First-principles data

Compound	Space group	Theory	Remark	Result
GaInPd2	P4/mmm, No. 123	hybrid DFT (HSE06)	without LO-TO splitting	maximum zone-center phonon frequency (no LO-TO splitting) 173 1/cm
SnCu	P2/m, No. 10	HISS	-	average DOS within approximately ±0.4 eV of the Fermi level 0.296 states/eV per atom